DFT results

Crystal  Symmetry  Functional  Calculated electronic band gap E$_g$ with SOC included [eV]
AuPd$_2$Mg$_3$YGd$_2$  Amm2, #38  r²SCAN  0.00
HfIrPtCu  Pmmm  r²SCAN  0.00
IrW  P4/mmm, #123  r²SCAN  0.00
Mg6PtIn2  P-62m  r²SCAN  0.00
PtPdTe$_3$  R$\bar{3}$, #148  HSE06  0.00
Ba8In8O19  Cm  HSE06  2.51
Rh$_6$Sn$_3$B$_2$Bi$_2$  P$\bar{6}$2m, #189  HSE06  0.00
SrBa$_2$Sb$_2$  P4/mbm, #127  HSE06  0.07